Calculated properties

| Crystal | Symmetry | Case | Method | Remark | Electronic density of states near the Fermi level (within about 0.4 eV) [states/eV per atom] |
|---|---|---|---|---|---|
| Ta3CP2 | R32 | - | DFT-PBE | doubtful | 0.561 |
| Ga₃NPAs | P3m1, No. 156 | Te-on-P substitution, 1 in 4 | DFT (LDA) | - | 0.093 |